compound, case, functional, remark, result
CC(O)CHC(C)O(ads) → CCCHC(C)O(ads) + O(ads) on Al/Cu-terminated η2-CuAl(001) in the b < c < a axis setting, -, RPBE//rev-vdW-DF2, the surface itself rearranges, activation barrier from the adsorbed reactant 0.90 eV
the aqueous equilibrium [Mn(H2O)6]²⁺ + C10H12N2O8⁴⁻ ⇌ [Mn(C10H12N2O8)(H2O)]²⁻ + 5 H2O, "ligand, in any protonation state: ethylenediaminetetraacetate", r²SCAN-D4/SMD//B3LYP-D4 with 12 explicit outer waters, the same calculation in ωB97M-V/SMD missed its lab check; the method's mean absolute error on like measurements is 2.9 log units, log10 of the binding constant at 25 °C 31.1
reaction HCl* → Cl* + H* on Al/Rh-terminated RhAl(110) precovered with 7.9 P per nm², 1.01 nm² surface supercell, optB88-vdW//rev-vdW-DF2, the same calculation in rev-vdW-DF2 missed its lab check on clean surfaces' barriers; the layer has a lower arrangement that the search missed; the surface itself rearranges; the search may have missed a lower arrangement of the layer, activation barrier from the adsorbed reactant 0.02 eV; energy of the transition state relative to the gas-phase reactant -0.41 eV
aqueous-phase scission of the germanium–oxygen bond in GeH(SiH3)2-OH (a molecular model for SiGe) by the HF2⁻ ion, "extra explicit waters: 3, etchant: 1 M, mechanism: associative", ωB97M-V/C-PCM//B3LYP-D4, this method missed its lab check; the change with temperature is unreliable, "log10 of the Eyring rate per bond in s⁻¹ (80 °C, 1 mol/L of etchant) 3.9"